* half-Heusler HfNiSn: HSE06 calculated band gap 0.46 eV [experiment: band gap = 0.22 eV (half-Heusler, approximate, undoped)]
* FePaTcO6 (P-31c): r2SCAN+U energy of formation -2.45 eV per atom
* Cu3(SeO3)2Br2 (C2/m): HSE06 calculated band gap 2.73 eV
* Cs2Bi8Se13 (P21/m): r2SCAN+rVV10 band centre from the valence band top (filled shells, Se 4p) -2.33 eV